DFT results

3C-SiC, Mn on C's site, charge +1, 2 unpaired electrons, Mn relaxed off the site, like an interstitial beside a vacancy, no free-carrier scattering, 1e20 defects/cm³
functional: HSE06 (partly with r2SCAN force constants) + T-matrix and Boltzmann transport
remark: the same calculation in r2SCAN missed its lab check on dopants that give free carriers; the defect's scattering is probably a little low; leaves out scattering by the defect's spin or reorientation; may not be converged in the phonon mesh; from a small supercell, whose images affect the defect strongly
reduction in lattice thermal conductivity at room temperature: 65 %
thermal resistivity increment ΔW (300 K): 3.4 m K/kW

sapphire (aluminium oxide), Si interstitial (Si_i), charge state +4, free-carrier scattering neglected, defect concentration 1 × 10²⁰ cm⁻³, directionally averaged
functional: r2SCAN + T-matrix and Boltzmann transport
remark: this method missed its lab check on dopants that give free carriers; the defect's scattering is probably a little low
reduction in lattice thermal conductivity at room temperature: 29 %
thermal resistivity increment ΔW (300 K): 10 m K/kW